Calculated properties

GaAlInB$_{2}$N$_{5}$ (Cm, No. 8) by GGA-PBEsol → ΔH$_{f}$ -0.6 eV per atom